Calculated properties

Within r2SCAN meta-GGA, Al₃B₂NP₄ (space group R3m) (using the Ga₃B₂NP₄ cell parameters) is found to have a computed smallest valence-to-conduction band gap at the same k-point of 0.541 eV.